Ba3ZrTi2O9 in P4/mmm, -1.5% biaxial strain parallel to (100) by SevenNet-0 (machine-learned potential) -> atomic volume 14 Å³/atom